Calculated properties

Sn2TeS2 (space group C2/m)
functional: optPBE-vdW
density of electronic states g(E) within roughly 0.4 eV on either side of the Fermi level: 0.467 states/eV per atom

BaHfN2 (space group I-42d)
functional: GGA-PBEsol
E_f: -1.43 eV/atom

calcium dicarbide-III (space group C2/m)
functional: GGA-PBEsol
lowest optical-branch frequency at the BZ center (negative for an imaginary mode): 92.73 cm⁻¹

Ag5Cu3 (space group P4/mmm), +1.5% uniaxial strain along [110], other dimensions held
functional: r²SCAN
density of electronic states g(E) within roughly 0.2 eV on either side of the Fermi level: 0.268 states/eV per atom

LuFeNO (space group P4/mmm)
functional: GGA-PBEsol
density of electronic states g(E) within roughly 0.2 eV on either side of the Fermi level: 0.651 states/eV per atom
average electron speed at the Fermi level: 2.605 10⁵ m/s
spin polarization around the Fermi energy: -71.27 %
modulus of rigidity (Hill average): 106.1 GPa
Hill Young's modulus E_H: 264.7 GPa
elastic constant C11: 280.0 GPa

LaPtN (space group P4_2/mmc)
functional: rSCAN
remark: doubtful: it includes the strain energy of another functional's geometry
E_f: -1.07 eV/atom

Na2RuCl6 (space group R-3)
functional: rVV10
lowest optical-branch frequency at the BZ center (negative for an imaginary mode): 45.55 cm⁻¹

HfTiCSb (space group P-6m2), on the lattice of HfZrCSb
functional: HSE
theoretical electronic band gap: 0.00 eV

Zr2Pt2AlSb (space group I-42d)
functional: r2SCAN+rVV10
E_f: -1.15 eV/atom

ordered MgCuAs0.25P0.75 (space group I4mm)
functional: GGA-PBEsol
modulus of rigidity (Hill average): 43.55 GPa
Hill Young's modulus E_H: 113.4 GPa
highest phonon frequency at q = 0 for the cell used in the calculation: 325.0 cm⁻¹
formation energy referenced to the P4/nmm phases of MgCuAs and MgCuP: 4.034 meV per atom
isotropic Poisson ratio (VRH): 0.302
longitudinal sound velocity v_l (polycrystalline): 5.686 km s⁻¹

NaInS2 (space group R3m)
functional: PET-MAD-S 1.6 (machine-learned potential)
lowest optical-branch frequency at the BZ center (negative for an imaginary mode): 108.0 cm⁻¹

Ca2AuBi (space group Fm-3m), -0.75% biaxial strain in the (001) plane
functional: r²SCAN
lowest optical-branch frequency at the BZ center (negative for an imaginary mode): 35.76 cm⁻¹

Sr3ZnO4 (space group Cmmm)
functional: AM05
E_f: -2.38 eV/atom

NaRbTe (space group F-43m)
functional: r2SCAN+rVV10
average electron effective mass: 0.28 m_e

Cd3PI3 (space group Pm)
functional: GGA-PBEsol
V/N: 35.1 Å^3/atom

Al4GaNPAs3 (space group Cm)
functional: GGA-PBEsol
V/N: 19.4 Å^3/atom